compound  system  method  remark  sum of the two in-plane components of the infrared intensity per cell [km/mol]
α-cristobalite SiO2(101) slab bearing 4.9 single silanols (≡Si-OH) per square nanometer of surface  band of the bend of OH bonded to Ga and Si (one mode per cell) at the reacting site after the step Ga-O-H* + HfCl4 → Ga-O-HfCl3* + HCl (earlier: GaMe3 binds at O-H and loses Me as CH4, then H2O replaces the grafted group's Me with OH, releasing CH4 (twice)), A_cell = 1.6 nm²  PBEsol  not checked against measurements; another conformer than in r2SCAN+rVV10; the product may have lower forms; rough, from few k-points  180